SrNiRhGa2 (I-4m2)
functional: r²SCAN
average QTAIM charge of Sr: 1.38 e
average QTAIM charge of Ni: -0.36 e
average QTAIM charge of Rh: -0.83 e
average QTAIM charge of Ga: -0.10 e

SrCaPd5Ge2 (P4/mmm)
functional: r²SCAN
average QTAIM charge of Sr: 1.30 e
average QTAIM charge of Ca: 1.47 e
average QTAIM charge of Pd: -0.56 e
average QTAIM charge of Ge: 0.02 e

Sc6PdAl3 (P21/m)
functional: r²SCAN
average QTAIM charge of Sc: 1.25 e
average QTAIM charge of Pd: -2.32 e
average QTAIM charge of Al: -1.73 e

Na3TiIr3S8 (R-3m)
functional: r²SCAN
average QTAIM charge of Na: 0.86 e
average QTAIM charge of Ti: 1.90 e
average QTAIM charge of Ir: 0.62 e
average QTAIM charge of S: -0.79 e

YPd2Au5 (Pbam)
functional: r²SCAN
average QTAIM charge of Y: 1.83 e
average QTAIM charge of Pd: -0.16 e
average QTAIM charge of Au: -0.30 e

BaMg2RhGa (P4/mmm)
functional: r²SCAN
average QTAIM charge of Ba: 1.04 e
average QTAIM charge of Mg: 1.25 e
average QTAIM charge of Rh: -3.26 e
average QTAIM charge of Ga: -0.28 e

Pd3PtCu (P21/m)
functional: r²SCAN
average QTAIM charge of Pd: -0.03 e
average QTAIM charge of Pt: -0.23 e
average QTAIM charge of Cu: 0.33 e

LiEu2Al(CN2)4 (C2/c)
functional: r²SCAN
average QTAIM charge of Li: 0.90 e
average QTAIM charge of Eu: 1.62 e
average QTAIM charge of Al: 2.52 e
average QTAIM charge of C: 1.77 e
average QTAIM charge of N: -1.72 e

TcP4 (Pbca)
functional: r²SCAN
average QTAIM charge of Tc: 0.46 e
average QTAIM charge of P: -0.12 e

Sr2CoHfO6 (P4/mmm)
functional: r2SCAN+U
average QTAIM charge of Sr: 1.64 e
average QTAIM charge of Co: 1.77 e
average QTAIM charge of Hf: 2.68 e
average QTAIM charge of O: -1.29 e

Pu3Zn22 (I41/amd)
functional: r²SCAN
average QTAIM charge of Pu: 1.25 e
average QTAIM charge of Zn: -0.17 e

NiPt3Sn (Pnma)
functional: r²SCAN
average QTAIM charge of Ni: 0.42 e
average QTAIM charge of Pt: -0.53 e
average QTAIM charge of Sn: 1.16 e

NaGdRhH6 (F-43m)
functional: r²SCAN
average QTAIM charge of Na: 0.84 e
average QTAIM charge of Gd: 1.85 e
average QTAIM charge of Rh: -0.14 e
average QTAIM charge of H: -0.43 e

BaLaCuTeSe2 (Pnma)
functional: r2SCAN+rVV10
average QTAIM charge of Ba: 1.40 e
average QTAIM charge of La: 1.80 e
average QTAIM charge of Cu: 0.28 e
average QTAIM charge of Te: -1.10 e
average QTAIM charge of Se: -1.19 e

Sc4Ru5Ga (P4/mmm)
functional: r²SCAN
average QTAIM charge of Sc: 1.48 e
average QTAIM charge of Ru: -1.26 e
average QTAIM charge of Ga: 0.36 e

Ca3Pd2Au2 (C2/m)
functional: r²SCAN
average QTAIM charge of Ca: 1.36 e
average QTAIM charge of Pd: -1.03 e
average QTAIM charge of Au: -1.02 e